First-principles data

Within PBEsol+DMFT, a neutral He interstitial in LiTl2FeF6 (Fm-3m) (30-atom cell) is found to have a largest paramagnetic-state d-shell local moment at long times of 4.819 μB and a largest unscreened (instantaneous) d-shell local moment of 4.836 μB.

TiPd3Zn4 (P4/mmm) was studied in PBEsol+DMFT, where its largest paramagnetic-state d-shell local moment at long times equals 0.550 μB, its largest unscreened (instantaneous) d-shell local moment equals 1.820 μB and its mass enhancement factor equals 1.286.

Within PBEsol+DMFT, MgNiIn5 (P4/mmm) is found to have a largest paramagnetic-state d-shell local moment at long times of 0.050 μB and a largest unscreened (instantaneous) d-shell local moment of 0.947 μB.

Sc12TiIn3 (P4/mmm) was studied in PBEsol+DMFT, where its largest paramagnetic-state d-shell local moment at long times equals 0.459 μB and its largest unscreened (instantaneous) d-shell local moment equals 1.764 μB.